DFT results

With PET-OMAD-S (machine-learned potential), we obtain for As2Ga3In2P3 (space group R3m, no. 160) (remark: without LO-TO splitting) a highest zone-center phonon frequency of 354 cm⁻¹. Calculations on F6K2S (space group Fm-3m, no. 225) with WC yield a hole mass (harmonic mean over directions) of 5.159 m_e. Calculations on Cl6Na2Ru (space group R-3, no. 148) with rVV10 yield a bulk modulus of 20 GPa. Calculations on NbPdTi2 (space group Cmmm, no. 65) with r2SCAN+rVV10 yield a calculated band gap of 0.00 eV.